Computed values

| crystal | symmetry | case | functional | result |
|---|---|---|---|---|
| cubic CaFeH3 | Pm-3m | - | DFT-PBE | largest on-site spin moment 1.073 μ_B |
| monoclinic Au2In2O3S3 | C2 | +2% equibiaxial strain in (100) | DFT-PBEsol | distance from O to its farthest first-shell neighbor 2.235 Å; lattice strain Δd/d0 of the (100) planes -2.105 % |